First-principles data

gas-phase dissociation CoH(CO)4⁻ (rearranged) → Co(CO)4 + H⁻ | ωB97M-V//ωB97X-D3(BJ) (remark: not checked against measurements; the double hybrid and the other functionals disagree) | ΔE of dissociation at 0 K: 2.09 eV
aluminum–tellurium neutral-atom pair in isolation, lowest-lying state found, central collision (b = 0), energy in the centre-of-mass frame | scalar-relativistic r2SCAN (remark: not checked against measurements) | closest-approach distance at 1000 eV: 0.545 Å | closest-approach distance at 3000 eV: 0.3666 Å
amorphous InGaZnO₄, In atom (bonded to 7 O; to 6 O without the defect; 2.65 Å from the defect) at interstitial H (charge -1; as a hydroxyl; nearest metals Zn at 2.5 Å, Zn at 2.6 Å, In at 2.6 Å, In at 2.8 Å and Ga at 2.9 Å) | LAK on r2SCAN geometries (remark: such values missed their lab check, which had only other elements; a learned potential made the glass; metals trap two of the electrons, and in HSE06 such forms are almost never as stable as charge +1; includes a lasting rearrangement of the glass) | ¹¹⁵In C_Q: 102 MHz
body-centered cubic Ta, substitutional W (WTa) | DFT-PBEsol (remark: this method missed its lab check) | change in defect formation energy at -1.5% volumetric strain under hydrostatic deformation: -45 meV | change in defect formation energy at +1.5% volumetric strain under hydrostatic deformation: 45 meV | E_f(ε) − E_f(0) for biaxial strain ε = -2% in the (110) plane: -58 meV | E_f(ε) − E_f(0) for biaxial strain ε = +2% in the (110) plane: 57 meV | strain-induced shift in formation energy, uniaxial stress along [100], ε = -1%: -7 meV | strain-induced shift in formation energy, uniaxial stress along [100], ε = +1%: 9 meV
(0001) surface of LaF₃, reaction La(acac)2* + F* + Sn(acac)2(g) → La(acac)3* + SnF(acac)(g) at a top La atom (originally bonded to 9 F), 1.33 nm^2 surface supercell | r2SCAN+rVV10 (remark: not checked against measurements; a state may be metastable) | ligand-uptake reaction energy: 0.27 eV
MoOBr(a) → MoBr(a) + O(a) on the Mo(110) facet | optB88-vdW//rev-vdW-DF2 (remark: this method puts whole depositions too far uphill) | reaction energy E_rxn, non-interacting separate adsorbates: -0.06 eV
polar orthorhombic (Pca21) Hf0.5Zr0.5O2 with Gd on 6.25% of the cation sites and compensating vacancies on 1.56% of the O sites, (001) film at +1% biaxial strain, one quasi-random Hf15Zr15Gd2O63 cell, uniform polarization reversal through the tetragonal structure | DFT-PBEsol (remark: the same calculation in r2SCAN+rVV10 missed its lab check; the tetragonal structure is no minimum here, so the path may pass by others; real films switch at far lower fields) | intrinsic switching field from the maximum slope of the energy path, forward: 10.0 MV/cm | theoretical intrinsic coercivity from the steepest slope of the polarization-reversal path, backward: 8.2 MV/cm
scandium–krypton neutral-atom pair in isolation, lowest-lying state found, taken as positive with the positive pole at Kr | scalar-relativistic r2SCAN | electric dipole moment at an internuclear distance of 0.25 Å: 0.38 D | electric dipole moment at an internuclear distance of 0.3 Å: 2.73 D | electric dipole moment at an internuclear distance of 0.35 Å: 1.60 D | electric dipole moment at an internuclear distance of 0.4 Å: 0.22 D | electric dipole moment at an internuclear distance of 0.45 Å: 0.32 D | electric dipole moment at an internuclear distance of 0.5 Å: 0.66 D
O vacancy in a stack of monoclinic ZrO₂(010) sandwiched between TiN(001) electrodes, within the monoclinic ZrO₂ layer, d = 6.5 Å from the electrode's outermost plane, interface 2, 3 Zr neighbours, 9.2×10¹³ cm^-2 | LAK (remark: one site in one model) | charge state at the electrode Fermi level: 0.00 e | number of electrons transferred from the defect to the electrode (Bader): -0.01
sodium–thallium neutral-atom pair in isolation, lowest-lying state found, measured from the free-atom dissociation limit | scalar-relativistic Hartree-Fock (remark: not checked against measurements) | interatomic potential energy U(r) at r = 0.25 Å: 8509.1 eV | interatomic potential energy U(r) at r = 0.3 Å: 5469.5 eV | interatomic potential energy U(r) at r = 0.35 Å: 3696.7 eV | interatomic potential energy U(r) at r = 0.4 Å: 2594.0 eV | interatomic potential energy U(r) at r = 0.45 Å: 1864.4 eV | interatomic potential energy U(r) at r = 0.5 Å: 1361.8 eV
α-quartz SiO₂, C-for-O substitution (CO), charge -1, spin 1/2, about C1 symmetry, nucleus: O with 2 Si at 1.60 to 1.62 Å, 3.49 Å from the atom with the most spin | DD-PBE0 on HSE06 geometries | isotropic part of the ¹⁷O hyperfine tensor: -3.50 MHz | ¹⁷O anisotropic HFCC A_aniso (A∥ = A_iso + 2A_aniso): -0.73 MHz | e²qQ/h for ¹⁷O: -5.66 MHz | Voronoi spin population of the atom: 0.010 electrons
oxidation of the Ga–N bond in the GaN cluster model GaCl₂(H₂O)-NH₂ by Br₂ in aqueous solution, 3 further explicit waters, etchant at 1 mol/L | ωB97M-V/SMD//B3LYP-D4 (remark: this method missed its lab check; includes the metal's uptake of water; the metal may hold too few waters) | relative electronic energy of the pre-reactive complex (separated reactants set to zero): -36.5 kJ mol⁻¹ | electronic energy of the post-reaction complex with respect to the separated reactants: -43.5 kJ mol⁻¹